| crystal | case | method | remark | result |
|---|---|---|---|---|
| hydrogen-terminated silicon (100)-(2×1) with singly capped dimer atoms, modified by adding 2.5 × 10¹⁴ cm⁻² of HF | recoil ejection of F from the surface, PKA: outermost F with 1 F–Si bond to the surface, direction: outward normal, cell: 1.18 nm², temperature: 0 K | HSE06 on r2SCAN geometries | the same calculation in r2SCAN missed its lab check on differences between elements' cohesive energies | frozen-atom removal energy (to take neutral F far away with every atom frozen) 6.50 eV |
| hydroxylated monoclinic HfO2(001), with 7.6 bridging OH per nm², then modified (OH replaced by Br: 0.9 per nm²) | recoil ejection of HfBr from the surface, entire HfBr fragment knocked perpendicularly away from the surface, initially held by 6 Hf–O bonds with its Hf atom 2.44 Å lower than the highest atom, lateral cell area 1.06 nm², 0 K | RPBE on r2SCAN geometries | not checked against measurements | frozen-atom removal energy (to take neutral HfBr far away with every atom frozen) 18.82 eV |